Calculations on a Ga atom (bonded to 4 O; to 5 O without the defect; 2.36 Å from the defect) at an O vacancy holding two H (charge 0; as two H on metals; the missing O was bonded to 2 In and 2 Ga; nearest metals Ga at 1.8 Å, In at 2.1 Å, Ga at 2.4 Å, In at 2.5 Å and In at 3.6 Å) in amorphous InGaZnO4 quenched at 270 K/ps with LAK on r2SCAN geometries (remark: such values missed their lab check; a learned potential made the glass) yield a ⁷¹Ga C_Q of -15.1 MHz.